Simulation summary

## Si(SiH₃)₃-Cl (solvent: water), reactant, before attack at the bond written as a dash
B3LYP-D4/C-PCM results
Si-Cl distance (bond to the leaving group): 2.128 Å

## gas-phase ligand-exchange TS for GeCl₄ + SiH(CH₃)₃ → GeHCl₃ + SiCl(CH₃)₃, along the singlet reaction coordinate
ωB97X-D3(BJ) results
Si-Cl distance (forming bond): 2.58 Å
Si-Cl Mayer bond order (forming bond): 0.45

## vapor-phase conversion of SiCl₄ and SiH₃N(CH₃)₂ into SiCl₃N(CH₃)₂ and SiH₃Cl by exchange of ligands
ωB97X-D3(BJ) results
Si-Cl distance (reacting bond in the first reactant): 2.02 Å
Si-Cl Mayer bond order (reacting bond in the first reactant): 1.25
Hirshfeld charge on the Si in the first reactant: 0.34 e
Si-N distance (reacting bond in the second reactant): 1.72 Å
Si-N Mayer bond order (reacting bond in the second reactant): 1.11
Hirshfeld charge on the Si in the second reactant: 0.34 e

## pre-reaction complex of the gas-phase reaction HfCl₄ + Si(NH₂)(OSiH₃)₃ → Hf(NH₂)Cl₃ + SiCl(OSiH₃)₃, singlet; second reactant: a molecular model of an amino group on oxide; surface modeled: silicon oxynitride
ωB97X-D3(BJ) results
Si-Cl distance (bond that the reaction forms): 3.46 Å
Si-Cl Mayer bond order (bond that the reaction forms): 0.04

## the gas-phase protolysis Si(CH3)4 + HCl → SiCl(CH3)3 + CH4
ωB97X-D3(BJ) results
Si-Cl distance (new bond in the first product): 2.08 Å
Si-Cl Mayer bond order (new bond in the first product): 1.09
Hirshfeld charge on the Si in the first product: 0.39 e
H-C distance (new bond in the second product): 1.10 Å
H-C Mayer bond order (new bond in the second product): 1.00

## product adduct in the gas-phase ligand-exchange reaction of SiH₂Cl₂ with AlH₃ to give SiH₃Cl and AlH₂Cl, in the singlet electronic state
ωB97X-D3(BJ) results
Si-Cl distance (bond that the reaction breaks): 3.39 Å
Si-Cl Mayer bond order (bond that the reaction breaks): 0.05
Al-H distance (bond that the reaction breaks): 3.29 Å
Al-H Mayer bond order (bond that the reaction breaks): 0.00
Si-H distance (bond that the reaction forms): 1.47 Å
Si-H Mayer bond order (bond that the reaction forms): 0.96

## transition state of the gas-phase ligand exchange MoCl5 + SiH3N(CH3)2 → Mo(N(CH3)2)Cl4 + SiH3Cl, on the doublet potential energy surface
ωB97X-D3(BJ) results
Si-Cl distance (forming bond): 2.25 Å
Si-Cl Mayer bond order (forming bond): 0.70

## gaseous SiCl(NH2), name: amidochlorosilicon
ωB97X-D3(BJ) results
Si-Cl distance: 2.100 Å
Si-N distance: 1.700 Å
Cl-Si-N angle: 98 degrees

## gas-phase ligand-exchange TS for WCl₆ + SiH₂I₂ → WCl₅I + SiH₂ClI, along the singlet reaction coordinate
ωB97X-D3(BJ) results
Si-Cl distance (forming bond): 2.22 Å
Si-Cl Mayer bond order (forming bond): 0.78

## pre-reaction complex of the gas-phase reaction MoOCl₄ + Si(CH₃)(OSiH₃)₃ → MoO(CH₃)Cl₃ + SiCl(OSiH₃)₃, singlet; second reactant: a molecular model of a methyl; surface modeled: a low-k organosilicate
ωB97X-D3(BJ) results
Si-Cl distance (bond that the reaction forms): 3.38 Å
Si-Cl Mayer bond order (bond that the reaction forms): 0.03

## gas-phase SiH₂Cl₂ activation by W(CO)₅ through oxidative addition to yield W(SiH₂Cl)Cl(CO)₅
ωB97X-D3(BJ) results
Si-Cl distance (broken bond, in the product): 4.75 Å
Si-Cl Mayer bond order (broken bond, in the product): 0.04
W-Si distance (new bond in the product): 2.58 Å
W-Si Mayer bond order (new bond in the product): 0.70
W-Cl distance (new bond in the product): 2.47 Å
W-Cl Mayer bond order (new bond in the product): 0.86

## pre-reaction complex of the gas-phase reaction SiCl₃(CH₂CH₂CH₃) + Si(OH)(OSiH₃)₃ → SiCl₂(OH)(CH₂CH₂CH₃) + SiCl(OSiH₃)₃, singlet; second reactant: a molecular model of a lone silanol; surface modeled: silica
ωB97X-D3(BJ) results
Si-Cl distance (bond that the reaction forms): 3.77 Å
Si-Cl Mayer bond order (bond that the reaction forms): 0.00

## the transition state of the gas-phase silylation WCl5 + Si2H6 → W(SiH3)Cl4 + SiH3Cl, doublet path
ωB97X-D3(BJ) results
Si-Cl distance (forming bond): 2.24 Å
Si-Cl Mayer bond order (forming bond): 0.75

## gaseous SiCl(NCO), name: chloro(isocyanato)silicon
ωB97X-D3(BJ) results
Si-Cl distance: 2.074 Å
Si-N distance: 1.728 Å
Cl-Si-N angle: 99 degrees

## an intermediate of the gas-phase oxidative addition Rh(acac)(CO) + SiH2Cl2 → Rh(SiH2Cl)(acac)Cl(CO), singlet, with both the old and the new bonds; acac: acetylacetonate
ωB97X-D3(BJ) results
Si-Cl distance (bond that the reaction breaks): 2.12 Å
Si-Cl Mayer bond order (bond that the reaction breaks): 0.90
Rh-Si distance (bond that the reaction forms): 2.62 Å
Rh-Si Mayer bond order (bond that the reaction forms): 0.43
Rh-Cl distance (bond that the reaction forms): 2.37 Å
Rh-Cl Mayer bond order (bond that the reaction forms): 0.53

## TS for the gas-phase reaction of SiCl₃(CH₂CH₂CH₃) with cyclo[CH₂SiH₂CH₂SiH₂] to give SiCl₂(CH₂CH₂CH₃)(CH₂SiH₂CH₂SiH₂Cl), singlet path; second reactant: a molecular model of a carbosilane ring of two Si; surface modeled: a low-k organosilicate
ωB97X-D3(BJ) results
Si-Cl distance (breaking bond): 2.62 Å
Si-Cl Mayer bond order (breaking bond): 0.43
Si-C distance (breaking bond): 1.97 Å
Si-C Mayer bond order (breaking bond): 0.75
Si-C distance (forming bond): 1.96 Å
Si-C Mayer bond order (forming bond): 0.83